DFT results

DFT-LDA gives TiTaSi [P4/nmm] a density of states within about 0.2 eV of the Fermi energy of 0.593 states/eV per atom.

rev-vdW-DF2 gives a (100)-oriented Sn2Co4YGe4 surface [I-42m, No. 121] (9.8 Å thick layer) a density of states within about 0.2 eV of the Fermi energy of 0.659 states/eV per atom.

r2SCAN meta-GGA gives the (110) surface of Fe2CoPt2Ni [P4mm] (5.6 Å film) a density of states within about 0.2 eV of the Fermi energy of 0.780 states/eV per atom and a largest atomic spin magnetic moment of 3.482 Bohr magnetons.

r2SCAN+SOC gives Pd3RhSc4 [P4/mmm, No. 123] a density of states within about 0.2 eV of the Fermi energy of 0.533 states/eV per atom.

WC predicts that the (010) surface of Sc3NiZn2 [Cmmm] (20.6 Å film) has a density of states within about 0.2 eV of the Fermi energy of 0.830 states/eV per atom.

rMS-RPBEl predicts that AlIr3V2 [P4/mmm, No. 123] has a density of states within about 0.2 eV of the Fermi energy of 0.763 states/eV per atom.

BEEF-vdW predicts that a (10-10)-oriented Os2B3 surface [P6_3/mmc, No. 194] (10.1 Å thick layer) has a density of states within about 0.2 eV of the Fermi energy of 0.283 states/eV per atom.

r2SCAN+SOC predicts that the (100) surface of VMo4 [C2/m] (6.3 Å film) has a density of states within about 0.2 eV of the Fermi energy of 0.819 states/eV per atom.

r2SCAN meta-GGA predicts that FePd2Zn [P4/mmm] has a density of states within about 0.2 eV of the Fermi energy of 0.447 states/eV per atom, a ⟨vF⟩ of 5.503 10⁵ m/s, a spin polarization around the Fermi energy of -52.79 % and a largest atomic spin magnetic moment of 3.262 Bohr magnetons.

DFT (PBEsol) predicts that a (101)-oriented CuAg2 surface [P4/nmm, No. 129] (8.2 Å thick layer) has a density of states within about 0.2 eV of the Fermi energy of 0.314 states/eV per atom.

DFT (PBEsol) predicts that Ta4Ru3Al [P4/mmm] has a density of states within about 0.2 eV of the Fermi energy of 0.953 states/eV per atom, an arithmetic mean of the Voigt and Reuss shear moduli of 70.37 GPa, a VRH-averaged elastic modulus E of 190.3 GPa, a second-order elastic constant C11 of 357.7 GPa, a second-order elastic constant C12 of 124.7 GPa and a second-order elastic constant C13 of 172.2 GPa.

r2SCAN+SOC gives a (010)-oriented Sc6SeS5 surface [C2/m, No. 12] (11.0 Å thick layer) a density of states within about 0.2 eV of the Fermi energy of 0.386 states/eV per atom.

r2SCAN meta-GGA predicts that CuNiRu2 [P4/mmm, No. 123] has a density of states within about 0.2 eV of the Fermi energy of 1.097 states/eV per atom and a ⟨vF⟩ of 3.406 10⁵ m/s.

r2SCAN meta-GGA predicts that a (010)-oriented GaZn3Sr3 surface [P-1, No. 2] (11.1 Å thick layer) has a density of states within about 0.2 eV of the Fermi energy of 0.668 states/eV per atom.

r2SCAN-L predicts that the (100) surface of Sc3GeN [P4/mbm] (12.2 Å film) has a density of states within about 0.2 eV of the Fermi energy of 0.949 states/eV per atom.

HSE06 hybrid DFT predicts that a (110) film of MgScZr2 (about 9 Å thick, with Zn for the outermost Mg) has a density of states within about 0.2 eV of the Fermi energy of 0.936 states/eV per atom.

DFT (PBEsol) predicts that a (311)-oriented PtMn3 surface [Pm-3m, No. 221] (6.5 Å thick layer) (remark: doubtful) has a density of states within about 0.2 eV of the Fermi energy of 1.131 states/eV per atom, a spin polarization around the Fermi energy of -10.09 % and a largest atomic spin magnetic moment of 3.710 Bohr magnetons.

HSE06 hybrid DFT predicts that a (110)-oriented Ga2Ag3Sc2 surface [Cmmm, No. 65] (12.0 Å thick layer) has a density of states within about 0.2 eV of the Fermi energy of 0.416 states/eV per atom.

DFT-LDA predicts that a (110) slab of AlCr4 (approx. thickness: 9 Å, orientation: {310} (parent cubic basis), substitution: V for outermost Cr) has a density of states within about 0.2 eV of the Fermi energy of 0.837 states/eV per atom.

r2SCAN+SOC gives a (001)-oriented TiHfSi surface [P4/nmm, No. 129] (14.5 Å thick layer) a density of states within about 0.2 eV of the Fermi energy of 0.659 states/eV per atom.

DFT (PBEsol) predicts that a (11-20)-oriented RhLa2Se surface [R-3m, No. 166] (8.2 Å thick layer) has a density of states within about 0.2 eV of the Fermi energy of 0.672 states/eV per atom.

HISS predicts that a (10-11)-oriented ZnAu4 surface [R-3m, No. 166] (7.5 Å thick layer) has a density of states within about 0.2 eV of the Fermi energy of 0.278 states/eV per atom.

TM gives a (001)-oriented Ti3Sc surface [Cmcm, No. 63] (7.0 Å thick layer) a density of states within about 0.2 eV of the Fermi energy of 1.865 states/eV per atom.

HSE06 hybrid DFT gives a (110)-oriented CuRh4Zr5 surface [P4/mmm, No. 123] (7.0 Å thick layer) a density of states within about 0.2 eV of the Fermi energy of 0.475 states/eV per atom.

MS1 gives SrPd2In [P63/mmc] a density of states within about 0.2 eV of the Fermi energy of 0.472 states/eV per atom.

DFT (PBEsol) gives a (10-10)-oriented RuTa2N3 surface [P-62m, No. 189] (13.3 Å thick layer) a density of states within about 0.2 eV of the Fermi energy of 0.630 states/eV per atom.

DFT-LDA predicts that a (110)-oriented CuNiTe surface [F-43m, No. 216] (8.2 Å thick layer) has a density of states within about 0.2 eV of the Fermi energy of 0.535 states/eV per atom.

r2SCAN meta-GGA predicts that a (10-10)-oriented NiCa6As2 surface [P-62m, No. 189] (6.8 Å thick layer) has a density of states within about 0.2 eV of the Fermi energy of 0.631 states/eV per atom.

r2SCAN meta-GGA gives a (100)-oriented IrSrGe3 surface [I4mm, No. 107] (11.1 Å thick layer) a density of states within about 0.2 eV of the Fermi energy of 0.398 states/eV per atom.

r2SCAN meta-GGA gives a (010)-oriented GaPt2Zr2 surface [C2/c, No. 15] (8.4 Å thick layer) a density of states within about 0.2 eV of the Fermi energy of 0.785 states/eV per atom.

HSE06 hybrid DFT gives a (11-20)-oriented MoNbHf2C4 surface [R3m, No. 160] (6.4 Å thick layer) a density of states within about 0.2 eV of the Fermi energy of 0.297 states/eV per atom.

r2SCAN meta-GGA predicts that In3CuCa3Si2 [P-62m, No. 189] has a density of states within about 0.2 eV of the Fermi energy of 0.218 states/eV per atom.